HSE06 on r²SCAN geometries run on non-crystalline InGaZnO4, Ga atom (bonded to 4 O; to 5 O without the defect; 2.45 Å from the defect) at an O vacancy holding one H (charge +1; as H on metal; the missing O was bonded to 2 Ga and 1 Zn; nearest metals Zn at 2.2 Å, Ga at 2.2 Å, Ga at 2.4 Å, Zn at 2.8 Å and Ga at 3.2 Å) (remark: such values missed their lab check; a learned potential made the glass) finished: quadrupole coupling C_Q of ⁷¹Ga = 9.3 MHz
HSE06 on r²SCAN geometries run on non-crystalline Ga2O3, Ga atom (bonded to 5 O; 2.80 Å from the defect) at interstitial H (charge -1; as H on metal; nearest metals Ga at 1.6 Å, Ga at 2.1 Å, Ga at 2.8 Å, Ga at 2.8 Å and Ga at 3.5 Å) (remark: such values missed their lab check; a learned potential made the glass; usually not the lowest form at this charge) finished: quadrupole coupling C_Q of ⁷¹Ga = -16.8 MHz